Calculated properties

Crystal, Symmetry, Case, Functional, Remark, Formation energy E_f [eV]
ScTiPd2, P4/mmm, "neutral Ti-on-Sc antisite, 32-atom cell, from the pure elements", DFT-HSE06, doubtful: it includes the strain energy of another functional's geometry, 1.1
In2Al5P2As5, Cm, "neutral Al vacancy (site 1 of 5), 42-atom cell, from the pure elements", DFT (LDA), -, 4.1
InGa3AsSb3, "Pmm2, No. 25", "neutral indium-site vacancy (VIn), 32-atom host supercell, chemical potentials taken from the elemental phases", r²SCAN+rVV10+SOC, doubtful: it includes the strain energy of another functional's geometry, 2.4
Ba2CdH6, I4/mmm, "neutral Ba vacancy, 45-atom cell, from the pure elements", SevenNet-0 (machine-learned potential), -, 3.2
Ti9VSi6, P312, "neutral Ti vacancy (site 1 of 4), 32-atom cell, from the pure elements", DFT-HSE06, doubtful: it includes the strain energy of another functional's geometry, 2.9
Pt3Cu5, "Cmmm, No. 65", "neutral copper on the platinum site (CuPt) (next to 10 Cu and 2 Pt), platinum-rich, 32 atoms/cell", DFT-PBEsol, -, 0.4
Ba4Ca3Mg, P4/mmm, "neutral Ca vacancy (12-fold site), 32-atom cell, from the pure elements", DFT-HSE06, doubtful: it includes the strain energy of another functional's geometry, 0.6
Au2AgTe4, "C2/c, No. 15", "neutral gold self-interstitial (Au_i), 28-atom host supercell, chemical potentials taken from the elemental phases", TM, doubtful: it includes the strain energy of another functional's geometry, 0.0
Cs2SrMnBr6, "P-3m1, No. 164", "neutral bromine-site vacancy (VBr), 30-atom host supercell, chemical potentials taken from the elemental phases", r²SCAN+rVV10, "doubtful: the run may have ended in a false, metastable or unconverged electronic or spin state", 4.5
TiPt12In3, "P4/mmm, No. 123", "neutral indium-site vacancy (VIn) (site 2 of 2), 32-atom host supercell, chemical potentials taken from the elemental phases", DFT-PBEsol, -, 3.0
Y5Co2Pt, Fmmm, "neutral Pt vacancy, 32-atom cell, from the pure elements", DFT-HSE06, doubtful: it includes the strain energy of another functional's geometry, 4.0
Ga8PAs4Sb3, "Cm, No. 8", "neutral phosphorus on the antimony site (PSb) (site 1 of 3), 32-atom host supercell, chemical potentials taken from the elemental phases", DFT-HSE06, -, -0.4